Relaxed structures from a DFT study of interstitial Si at the Si core of the Lomer edge dislocation in SiC (F-43m)

They can include metastable forms and reference structures, such as a clean host or a free molecule. Learned potentials proposed many of the starting structures, and made any amorphous part.

The defect in the dipole's cell (C280Si281, charge -2), relaxed in r2SCAN:
561
Lattice="15.3561 -15.482 -1.5404 15.3562 15.482 1.5401 0 0 12.3218" pbc="T T T"
Si 15.262 -13.836 -0.003
C 13.884 -12.653 0.001
C 16.9 -12.742 -0.002
Si 18.836 -9.461 -0.002
Si 15.746 -9.397 0.001
Si 12.735 -9.311 0.001
Si 9.73 -9.198 0.001
C 20.448 -8.377 -0.001
C 14.275 -8.259 0.001
C 17.319 -8.315 0
C 8.193 -8.182 0.001
C 11.27 -8.196 0.001
Si 6.647 -5.142 0.001
Si 9.722 -5.136 0.001
Si 12.732 -5.05 0.001
Si 15.739 -4.989 0.001
Si 18.83 -4.963 0.001
Si 21.969 -4.897 0.001
Si 25.115 -4.889 0.003
C 8.184 -4.151 0.001
C 5.163 -4.056 0.001
C 11.19 -4.028 0.001
C 14.173 -3.901 0.001
C 17.227 -3.867 0.001
C 20.347 -3.803 0.001
C 26.733 -3.798 0.002
C 23.54 -3.703 0.002
Si 6.918 -0.979 0.001
Si 9.343 -0.973 0
Si 3.888 -0.869 0.001
Si 12.241 -0.666 0.001
Si 1.016 -0.617 0.001
Si 15.282 -0.584 0.001
Si 18.374 -0.523 0.001
Si 28.681 -0.529 0.001
Si 21.554 -0.372 0.001
Si 25.515 -0.372 0.001
Si 5.821 1.169 1.417
C 8.703 2.591 1.408
C 15.028 -14.92 1.542
Si 14.063 -11.565 1.54
Si 17.107 -11.647 1.535
C 18.756 -10.583 1.535
C 15.655 -10.492 1.541
C 12.672 -10.368 1.542
Si 8.191 -7.167 1.541
Si 11.272 -7.171 1.541
Si 14.287 -7.186 1.541
Si 17.331 -7.201 1.541
Si 20.445 -7.226 1.54
C 6.645 -6.161 1.541
C 9.735 -6.157 1.54
C 12.776 -6.103 1.54
C 15.794 -6.084 1.542
C 18.876 -6.091 1.541
C 21.994 -6.052 1.542
Si 8.171 -3.135 1.533
Si 5.213 -3.017 1.543
Si 11.116 -2.975 1.538
Si 14.053 -2.812 1.541
Si 17.11 -2.761 1.542
Si 20.262 -2.674 1.542
Si 26.808 -2.675 1.543
Si 23.535 -2.545 1.542
C 6.739 -2.034 1.541
C 9.585 -1.995 1.537
C 12.463 -1.747 1.54
C 15.486 -1.672 1.542
C 18.577 -1.618 1.542
C 28.489 -1.625 1.543
C 21.778 -1.487 1.542
C 25.296 -1.486 1.542
Si 2.937 1.549 1.53
Si 10.322 1.525 1.52
Si 13.411 1.615 1.538
Si 16.457 1.665 1.541
Si 19.455 1.759 1.541
Si 27.626 1.755 1.54
Si 22.257 2.086 1.542
Si 24.828 2.085 1.541
C 4.623 2.598 1.533
C 11.769 2.686 1.536
C 14.838 2.766 1.54
C 17.849 2.834 1.541
C 20.713 3.054 1.542
C 26.375 3.054 1.541
C 23.544 3.325 1.541
Si 6.653 5.919 1.535
Si 12.948 6.063 1.547
Si 16.008 6.094 1.542
Si 19.008 6.171 1.541
Si 22.01 6.284 1.542
C 8.218 7.109 1.545
C 14.447 7.193 1.544
C 17.472 7.227 1.542
C 20.472 7.286 1.542
Si 18.982 10.411 1.542
Si 12.9 10.531 1.544
Si 15.975 10.476 1.542
C 17.525 11.544 1.542
C 14.491 11.609 1.542
C 3.806 -1.858 1.581
Si 9.839 6.018 1.565
C 11.357 7.178 1.559
Si 8.291 3.561 3.022
C 6.619 4.726 3.049
Si 15.295 -13.831 3.079
C 13.905 -12.654 3.081
C 16.95 -12.737 3.08
Si 18.831 -9.465 3.077
Si 15.745 -9.399 3.081
Si 12.736 -9.311 3.082
Si 9.73 -9.198 3.081
C 20.443 -8.386 3.076
C 14.275 -8.259 3.082
C 17.317 -8.317 3.08
C 8.192 -8.182 3.081
C 11.27 -8.195 3.081
Si 6.652 -5.144 3.081
Si 9.724 -5.136 3.078
Si 12.733 -5.051 3.079
Si 15.74 -4.989 3.082
Si 18.831 -4.965 3.082
Si 21.967 -4.9 3.083
Si 25.113 -4.891 3.085
C 5.169 -4.06 3.085
C 8.187 -4.15 3.074
C 11.193 -4.03 3.076
C 14.173 -3.901 3.082
C 17.227 -3.868 3.082
C 20.346 -3.803 3.083
C 26.734 -3.798 3.085
C 23.539 -3.704 3.083
Si 7.002 -1.024 3.075
Si 9.325 -0.973 3.072
Si 4.093 -0.734 3.091
Si 12.219 -0.659 3.077
Si 1.077 -0.608 3.079
Si 15.273 -0.583 3.081
Si 18.37 -0.523 3.082
Si 28.704 -0.526 3.081
Si 21.554 -0.372 3.082
Si 25.522 -0.371 3.081
C 5.759 0.303 3.095
C 10.516 0.411 3.064
C 2.731 0.479 3.081
C 13.612 0.521 3.079
C 16.689 0.576 3.081
C 19.773 0.672 3.082
C 27.306 0.671 3.082
C 22.725 1.068 3.082
C 24.359 1.069 3.082
Si 4.889 3.711 3.057
Si 11.533 3.778 3.079
Si 14.645 3.855 3.08
Si 17.677 3.92 3.081
Si 20.618 4.104 3.082
Si 26.475 4.104 3.081
Si 23.546 4.291 3.081
C 9.845 4.812 3.079
C 13.017 4.942 3.084
C 16.094 5.003 3.082
C 19.069 5.116 3.082
C 22.021 5.277 3.082
C 25.074 5.277 3.082
Si 8.197 8.264 3.085
Si 11.317 8.297 3.095
Si 14.411 8.292 3.087
Si 17.447 8.29 3.084
Si 20.465 8.307 3.082
C 9.747 9.442 3.086
C 12.872 9.417 3.09
C 15.938 9.394 3.087
C 18.954 9.367 3.083
Si 17.611 12.598 3.104
Si 14.594 12.706 3.085
C 16.201 13.777 3.086
C 15.048 -14.915 4.622
Si 14.068 -11.565 4.622
Si 17.115 -11.644 4.622
C 18.756 -10.579 4.622
C 15.659 -10.493 4.622
C 12.674 -10.369 4.622
Si 8.193 -7.167 4.621
Si 11.272 -7.17 4.621
Si 14.287 -7.186 4.621
Si 17.331 -7.203 4.622
Si 20.446 -7.233 4.622
C 6.648 -6.162 4.621
C 9.736 -6.155 4.62
C 12.776 -6.102 4.621
C 15.794 -6.085 4.622
C 18.877 -6.095 4.622
C 21.992 -6.058 4.622
Si 8.187 -3.146 4.617
Si 5.24 -3.017 4.623
Si 11.12 -2.982 4.617
Si 14.05 -2.811 4.621
Si 17.109 -2.761 4.622
Si 20.262 -2.674 4.622
Si 26.817 -2.672 4.622
Si 23.536 -2.545 4.622
C 6.758 -2.041 4.62
C 9.597 -2.007 4.61
C 3.888 -1.794 4.634
C 12.458 -1.744 4.62
C 15.483 -1.671 4.622
C 18.575 -1.618 4.622
C 28.508 -1.619 4.622
C 21.778 -1.486 4.622
C 25.304 -1.485 4.622
Si 6.173 1.396 4.595
Si 10.166 1.453 4.612
Si 3.017 1.571 4.615
Si 13.352 1.605 4.619
Si 16.434 1.664 4.621
Si 19.446 1.759 4.621
Si 27.639 1.756 4.621
Si 22.256 2.085 4.622
Si 24.832 2.085 4.621
C 8.24 2.401 4.587
C 4.752 2.635 4.616
C 11.631 2.666 4.618
C 14.788 2.763 4.62
C 17.831 2.834 4.621
C 20.708 3.052 4.622
C 26.383 3.052 4.622
C 23.545 3.324 4.622
Si 6.638 5.899 4.609
Si 9.782 5.943 4.623
Si 12.922 6.047 4.625
Si 15.996 6.09 4.623
Si 19.003 6.17 4.622
Si 22.009 6.284 4.622
C 8.197 7.087 4.618
C 11.318 7.137 4.626
C 14.43 7.182 4.625
C 17.465 7.223 4.623
C 20.47 7.285 4.622
Si 18.986 10.409 4.626
Si 12.901 10.532 4.628
Si 15.976 10.474 4.633
C 17.527 11.537 4.641
C 14.496 11.611 4.628
Si 15.295 -13.831 6.164
C 13.905 -12.654 6.162
C 16.95 -12.737 6.164
Si 18.831 -9.464 6.167
Si 15.745 -9.399 6.162
Si 12.736 -9.311 6.162
Si 9.731 -9.198 6.162
C 20.443 -8.386 6.167
C 14.275 -8.259 6.162
C 17.317 -8.317 6.163
C 8.193 -8.182 6.161
C 11.27 -8.195 6.161
Si 6.656 -5.145 6.162
Si 9.728 -5.137 6.162
Si 12.734 -5.051 6.162
Si 15.74 -4.989 6.162
Si 18.831 -4.965 6.162
Si 21.968 -4.9 6.161
Si 25.115 -4.891 6.159
C 8.192 -4.151 6.161
C 5.175 -4.059 6.162
C 11.195 -4.029 6.161
C 14.173 -3.9 6.162
C 17.227 -3.867 6.162
C 20.347 -3.803 6.161
C 26.739 -3.796 6.16
C 23.541 -3.703 6.161
Si 7.027 -1.035 6.162
Si 9.333 -1.005 6.161
Si 4.147 -0.702 6.162
Si 12.211 -0.662 6.161
Si 1.102 -0.599 6.162
Si 15.267 -0.583 6.162
Si 18.367 -0.522 6.162
Si 28.716 -0.523 6.162
Si 21.554 -0.372 6.162
Si 25.527 -0.371 6.162
C 5.867 0.362 6.162
C 10.495 0.396 6.161
C 2.773 0.496 6.162
C 13.597 0.523 6.161
C 16.681 0.578 6.161
C 19.77 0.673 6.162
C 27.316 0.672 6.162
C 22.725 1.068 6.162
C 24.361 1.069 6.162
Si 8.209 3.556 6.161
Si 4.902 3.737 6.162
Si 11.492 3.765 6.161
Si 14.625 3.853 6.161
Si 17.669 3.92 6.161
Si 20.615 4.103 6.162
Si 26.477 4.104 6.162
Si 23.546 4.29 6.162
C 6.604 4.747 6.162
C 9.8 4.779 6.161
C 12.991 4.928 6.161
C 16.081 4.998 6.161
C 19.064 5.114 6.162
C 22.02 5.276 6.162
C 25.075 5.276 6.162
Si 8.19 8.251 6.162
Si 11.303 8.28 6.162
Si 14.406 8.286 6.164
Si 17.446 8.287 6.163
Si 20.467 8.306 6.162
C 9.741 9.434 6.162
C 12.864 9.407 6.163
C 15.935 9.387 6.167
C 18.955 9.363 6.164
Si 17.659 12.634 6.169
Si 14.616 12.715 6.163
C 16.239 13.794 6.164
C 15.028 -14.921 7.702
Si 14.063 -11.564 7.703
Si 17.107 -11.647 7.709
C 18.756 -10.583 7.709
C 15.655 -10.492 7.703
C 12.672 -10.367 7.702
Si 8.194 -7.167 7.702
Si 11.272 -7.17 7.702
Si 14.287 -7.186 7.702
Si 17.331 -7.201 7.703
Si 20.446 -7.226 7.703
C 6.649 -6.161 7.702
C 9.737 -6.155 7.703
C 12.776 -6.102 7.702
C 15.794 -6.084 7.702
C 18.877 -6.091 7.702
C 21.994 -6.053 7.701
Si 8.187 -3.146 7.707
Si 5.24 -3.017 7.701
Si 11.12 -2.982 7.706
Si 14.05 -2.811 7.702
Si 17.109 -2.761 7.702
Si 20.262 -2.674 7.702
Si 26.818 -2.673 7.7
Si 23.537 -2.545 7.701
C 6.758 -2.041 7.703
C 9.597 -2.007 7.713
C 3.888 -1.794 7.691
C 12.458 -1.744 7.703
C 15.483 -1.671 7.701
C 18.575 -1.618 7.701
C 28.508 -1.62 7.701
C 21.778 -1.487 7.702
C 25.304 -1.485 7.701
Si 6.173 1.396 7.729
Si 10.166 1.453 7.711
Si 3.017 1.571 7.709
Si 13.352 1.605 7.703
Si 16.434 1.664 7.702
Si 19.446 1.759 7.702
Si 27.639 1.756 7.703
Si 22.256 2.085 7.702
Si 24.832 2.085 7.702
C 8.24 2.401 7.736
C 4.752 2.635 7.707
C 11.631 2.666 7.704
C 14.788 2.763 7.702
C 17.831 2.834 7.702
C 20.708 3.052 7.702
C 26.383 3.052 7.702
C 23.545 3.324 7.702
Si 6.638 5.899 7.714
Si 9.781 5.943 7.7
Si 12.921 6.046 7.698
Si 15.996 6.089 7.701
Si 19.004 6.169 7.702
Si 22.01 6.283 7.702
C 8.197 7.087 7.705
C 11.317 7.136 7.697
C 14.429 7.179 7.699
C 17.465 7.221 7.701
C 20.471 7.283 7.702
Si 18.993 10.41 7.702
Si 12.907 10.534 7.698
Si 15.987 10.481 7.7
C 14.505 11.616 7.7
C 17.546 11.554 7.701
Si 15.262 -13.837 9.246
C 13.884 -12.653 9.242
C 16.899 -12.743 9.246
Si 18.836 -9.461 9.246
Si 15.746 -9.397 9.243
Si 12.735 -9.311 9.242
Si 9.731 -9.197 9.242
C 20.448 -8.377 9.244
C 14.275 -8.258 9.242
C 17.319 -8.315 9.243
C 8.194 -8.181 9.242
C 11.27 -8.195 9.242
Si 6.652 -5.144 9.243
Si 9.724 -5.136 9.246
Si 12.733 -5.051 9.244
Si 15.74 -4.989 9.242
Si 18.831 -4.963 9.242
Si 21.97 -4.897 9.241
Si 25.117 -4.889 9.239
C 8.187 -4.15 9.249
C 5.17 -4.06 9.239
C 11.193 -4.031 9.247
C 14.173 -3.901 9.242
C 17.227 -3.867 9.242
C 20.347 -3.802 9.242
C 26.736 -3.797 9.24
C 23.541 -3.703 9.241
Si 7.002 -1.023 9.249
Si 4.093 -0.734 9.233
Si 12.219 -0.659 9.246
Si 1.077 -0.609 9.245
Si 15.273 -0.583 9.242
Si 18.37 -0.523 9.242
Si 28.704 -0.527 9.242
Si 21.555 -0.373 9.242
Si 25.523 -0.372 9.242
C 5.76 0.304 9.23
C 2.731 0.478 9.242
C 13.612 0.521 9.243
C 16.689 0.576 9.242
C 19.774 0.672 9.242
C 27.306 0.67 9.242
C 22.725 1.068 9.242
C 24.359 1.069 9.242
Si 11.533 3.778 9.243
Si 14.645 3.855 9.243
Si 17.677 3.92 9.242
Si 20.619 4.104 9.242
Si 26.475 4.105 9.242
Si 23.547 4.29 9.242
C 9.845 4.811 9.243
C 13.017 4.941 9.239
C 16.094 5.002 9.241
C 19.069 5.116 9.242
C 22.022 5.277 9.242
C 25.074 5.277 9.242
Si 8.198 8.263 9.239
Si 11.319 8.297 9.228
Si 14.412 8.29 9.235
Si 17.449 8.288 9.239
Si 20.468 8.306 9.241
C 9.748 9.442 9.237
C 12.874 9.416 9.232
C 15.94 9.389 9.235
C 18.957 9.364 9.239
Si 17.659 12.633 9.235
Si 14.615 12.713 9.24
C 16.239 13.793 9.24
Si 9.325 -0.973 9.251
C 10.516 0.411 9.258
Si 8.29 3.56 9.3
Si 4.889 3.711 9.267
C 6.619 4.726 9.274
C 3.806 -1.859 10.743
C 14.977 -14.928 10.783
Si 14.06 -11.565 10.783
Si 17.101 -11.649 10.782
C 18.766 -10.579 10.783
C 15.654 -10.489 10.783
C 12.671 -10.367 10.782
Si 8.191 -7.167 10.783
Si 11.272 -7.171 10.783
Si 14.287 -7.186 10.783
Si 17.331 -7.2 10.782
Si 20.448 -7.223 10.782
C 6.645 -6.161 10.783
C 9.735 -6.157 10.784
C 12.776 -6.103 10.784
C 15.794 -6.084 10.782
C 18.877 -6.09 10.783
C 21.997 -6.051 10.782
Si 8.172 -3.135 10.791
Si 5.214 -3.017 10.78
Si 11.116 -2.975 10.785
Si 14.053 -2.812 10.782
Si 17.11 -2.761 10.782
Si 20.263 -2.674 10.783
Si 26.809 -2.675 10.781
Si 23.536 -2.545 10.782
C 6.739 -2.034 10.783
C 9.585 -1.995 10.786
C 12.463 -1.747 10.783
C 15.486 -1.672 10.781
C 18.577 -1.619 10.782
C 28.489 -1.625 10.781
C 21.778 -1.487 10.782
C 25.296 -1.487 10.782
Si 2.936 1.548 10.793
Si 10.322 1.525 10.802
Si 13.411 1.615 10.785
Si 16.457 1.665 10.782
Si 19.455 1.759 10.783
Si 27.626 1.755 10.783
Si 22.257 2.086 10.782
Si 24.828 2.085 10.783
C 4.621 2.598 10.791
C 11.769 2.686 10.786
C 14.838 2.765 10.782
C 17.849 2.834 10.782
C 20.713 3.053 10.782
C 26.375 3.054 10.782
C 23.545 3.325 10.783
Si 6.654 5.919 10.788
Si 9.839 6.018 10.757
Si 12.948 6.062 10.775
Si 16.008 6.093 10.78
Si 19.009 6.171 10.782
Si 22.012 6.284 10.782
C 8.218 7.109 10.778
C 11.358 7.178 10.763
C 14.447 7.191 10.777
C 17.473 7.226 10.781
C 20.474 7.286 10.782
Si 18.987 10.408 10.778
Si 12.903 10.531 10.777
Si 15.977 10.473 10.772
C 17.528 11.537 10.763
C 14.497 11.61 10.777
Si 5.819 1.171 10.907
C 8.704 2.589 10.914
C 5.401 0.053 12.322
C 2.62 0.448 12.323
C 10.559 0.4 12.322
C 13.632 0.519 12.322
C 16.699 0.574 12.322
C 19.778 0.671 12.323
C 27.286 0.668 12.323
C 22.722 1.069 12.323
C 24.353 1.068 12.323
Si 7.669 1.594 12.324
Si 4.9 3.697 12.323
Si 8.536 3.831 12.322
Si 11.604 3.803 12.322
Si 14.672 3.859 12.322
Si 17.689 3.921 12.322
Si 20.623 4.104 12.323
Si 26.474 4.105 12.323
Si 23.547 4.291 12.323
C 6.682 4.761 12.322
C 9.989 4.977 12.322
C 13.063 4.962 12.322
C 16.112 5.007 12.322
C 19.076 5.118 12.323
C 22.024 5.278 12.323
C 25.074 5.278 12.323
Si 8.203 8.267 12.322
Si 11.322 8.298 12.322
Si 14.416 8.292 12.321
Si 17.45 8.29 12.322
Si 20.466 8.307 12.323
C 9.751 9.444 12.322
C 12.875 9.416 12.321
C 15.941 9.394 12.32
C 18.955 9.368 12.322
Si 17.611 12.598 12.3
Si 14.594 12.705 12.32
C 16.201 13.776 12.319
